compound	space group	system	functional	remark	result
Rb2KAg9Au6	Pnma	(110) surface	r²SCAN	-	work function 3.8 eV
tetragonal Be2 Ge1 O4	I-4	temperature: 300	Boltzmann equation in r²SCAN	-	mean lattice thermal conductivity in r2SCAN at 300 K 56.7 W/(m K); lattice thermal conductivity in its worst direction at 300 K by the Boltzmann equation in r2SCAN 51.97 W/(m K); ratio of the best direction's lattice thermal conductivity to the worst's at 300 K by the Boltzmann equation in r2SCAN 1.14; mean width of the phonons, as a share of their frequency, at 300 K by the Boltzmann equation in r2SCAN 0.40 %; share of the lattice thermal conductivity that is tunnelling between modes at 300 K by the Boltzmann equation in r2SCAN 0.00 %
tetragonal Mo1 O4 Ta1	I41md	temperature: 300	r²SCAN+U	-	share of the heat-carrying phonons' scattering that is by four-phonon collisions at 300 K by the Boltzmann equation in r2SCAN+U 4.7 %; free path beyond which half of the heat is carried at 300 K by the Boltzmann equation in r2SCAN+U 83.1 nm
CaMo3O6	Cm	-	r²SCAN	-	density 5.51 g/cm³; energy above competing phases 128 meV/atom; cohesive energy 5.80 eV/atom
Cs2NdReN4	Pmn21	-	DD-r²SCANH	4f levels left out	calculated band gap 3.5 eV
orthorhombic Hf2 Lu1 Mg1 N4	Imma	-	r²SCAN	-	least plasma energy over polarisations 4.68 eV; ratio of the second-greatest to the greatest of the three principal plasma energies 0.97; share of sunlight that a flat surface absorbs 49 %; transmittance of daylight through a film 10 nm thick 93 %; plasmonic quality −ε1/ε2 at 633 nm 0.00; reflectance at 633 nm 7 %
tetragonal Pt1 Te4	P4/m	(100) slab	r²SCAN+rVV10	-	surface energy 0.2 J/m2
tetragonal Mn2 O6 Ti1	P42/mnm	-	r²SCAN	-	density 4.88 g/cm³; energy above competing phases 18 meV/atom; cohesive energy 5.56 eV/atom